First-principles data

Within HSE06, Ti at the La position in La₂Zr₂O₇ (Fd3̄m, cubic) (1 of 8 replaced) is found to have a ΔE_sub of 2.56 eV.

Within PBEsol, Pb at the In position in InSn₂Br₅ (Fmmm, orthorhombic) (1 of 4 replaced) is found to have a ΔE_sub of 0.93 eV.

Ga at the Mo position in TaWMo₂Se₈ (Imm2, orthorhombic) (1 of 4 replaced) was studied in rMS-RPBEl (remark: doubtful: it includes the strain energy of another functional's geometry), where its ΔE_sub equals 3.78 eV.

Within r2SCAN, Ti at the Zr position in YZrN₂ (R3̄m, rhombohedral) (1 of 7 replaced) is found to have a ΔE_sub of 0.74 eV.

I at the Se position in Pb₃S₂Se (C2/c, monoclinic) (1 of 6 replaced) was studied in PBEsol (remark: doubtful), where its ΔE_sub equals 0.07 eV.

Nb substituting for Zr in Zr2Si (I4/mcm) (1 in 16) was studied in PBEsol, where its ΔE_sub equals 0.29 eV.

Si at the Sb position (site 3 of 3) in InAl₅As₃Sb₃ (P3m1, trigonal) (1 of 9 replaced) was studied in PBEsol (remark: doubtful), where its ΔE_sub equals 0.65 eV.

Zn at the Ni position in WNiAl₂ (Fm3̄m, cubic) (1 of 8 replaced) was studied in r2SCAN, where its ΔE_sub equals 0.96 eV.